Computed values

formula; space group; system; method; remark; result
Cd3Zn3S2Se4; P3m1; +1.6% uniaxial strain along [1-100]; Stillinger-Weber (force field); -; average volume per atom 24 Å³/atom
tetragonal La2P; I41/amd; -; PBEsol; -; "c33 60.45 GPa; c44 15.87 GPa; direction-averaged Drude plasma frequency 3.499 eV; Drude plasma frequency for light polarized in the basal plane 3.553 eV; ωp ∥ c 3.390 eV; product of resistivity and electron mean free path, averaged over directions 15.60 10⁻¹⁶ Ω m²"
tetragonal ordered AlAs0.5Sb0.5; I-42d; -; rSCAN; doubtful: it includes the strain energy of another functional's geometry; ΔEf -0.4 eV per atom
monoclinic Sc2Se2O6ClF; Pm; -; LDA; doubtful: it includes the strain energy of another functional's geometry; energy relative to the composition-weighted average of ScSeO3F and ScSeO3Cl in their P-1 forms 57.11 meV per atom